monoclinic HfO2 [P21/c], C on O's site next to Ca on Hf's site, charge -1, spin 1/2, on the O site with 3 Hf at a mean 2.08 Å, about C1 symmetry, nucleus: O with 4 Hf at 2.11 to 2.23 Å, 2.69 Å from the atom with the most spin; DD-PBE0 on HSE06 geometries; isotropic ¹⁷O HFCC: -5.88 MHz; ¹⁷O anisotropic hfi parameter (A∥ − a)/2: -1.96 MHz; ¹⁷O C_Q: -0.90 MHz; Voronoi spin population of the atom: 0.013 electrons
a-SiO2 carrying 2.1 trimethylsilyloxy groups and 2.1 OH per square nanometre, O atom (in O3; bonded to O, and to C of the surface) of reacted O3 (turned into CH3O3 (with CH3 from the slab, on Si)), at a coverage of 0.69/nm²; r²SCAN+rVV10 (remark: one small patch, and a learned potential made the glass; the surface is metastable, as it has a lower form; other products may be lower); length of the O–O bond: 1.42 Å; O–C bond length to the surface: 1.43 Å; Δz above the uppermost heavy atom of the adsorbate-free surface: 0.1 Å